In the lab, ZnSnP2 (I-42d) shows a formation enthalpy of -86.6 kJ/mol. With HSEsol, we obtain for chalcopyrite zinc tin diphosphide a heat of formation of -0.2 eV per atom.
With DFT-HSE06, we obtain for BaGd2ZnO5 [Pnma] a heat of formation of -2.9 eV per atom.
Calculations on K3B6O10Br [R3m] with optB86b-vdW yield a heat of formation of -2.5 eV per atom.
Calculations on Fe2P-type Pt2Ge [P-62m] with MS2 yield a heat of formation of -0.4 eV per atom.
Measurements on SrWO4 (I41/a) find a formation enthalpy of -1656 kJ/mol (tetragonal). With PET-MAD (a learned potential that was trained on r²SCAN), at its own relaxed structure and not DFT's, we obtain for scheelite strontium tungsten oxide a heat of formation of -2.9 eV per atom.
With PBE0, we obtain for orthorhombic cobalt gallate [#74] a heat of formation of -1.9 eV per atom.
With PBE+D3, we obtain for tetragonal Sr₃Cu₂Sc₂O₅S₂ [#139] a heat of formation of -2.5 eV per atom.
When ScF3 (Pm-3m) is measured, the formation enthalpy is -4.296 eV/atom (298 K). With DFT (LDA), we obtain for cubic scandium(III) fluoride [#221] a heat of formation of -4.2 eV per atom.
Experimentally, Sr(OH)2 (Pnma) has a formation enthalpy of -228.7 kcal/mol (298 K). Calculations on Sr(OH)2 [Pnma] with DFT-HSE06 yield a heat of formation of -1.9 eV per atom.
With r²SCAN+D3, we obtain for trigonal CaZn₂N₂ [#164] a heat of formation of -0.6 eV per atom.
With optB88-vdW, we obtain for K2CuIn3Se6 [C2/c] a heat of formation of -0.8 eV per atom.
Calculations on danburite (CaSi₂B₂O₈) with revPBE+D3 yield a heat of formation of -2.7 eV per atom.
With vdW-DF-cx, we obtain for tetragonal sodium tetrathioantimonate a heat of formation of -0.8 eV per atom.
Experiment gives BaCrO4 (Pnma) a formation enthalpy of -1428 kJ/mol, or -2.4667 eV/atom (298 K). With RPBE, we obtain for orthorhombic barium chromate(VI) [#62] a heat of formation of -2.3 eV per atom.
Experimentally, BeSO4 (I-4) has a formation enthalpy of -1200.8 kJ/mol (tetragonal, 298 K). With DFT-PBEsol, we obtain for α-anhydrous beryllium sulfate a heat of formation of -1.9 eV per atom.
Calculations on Nb3Au [Pm-3n] with AM05 yield a heat of formation of -0.1 eV per atom.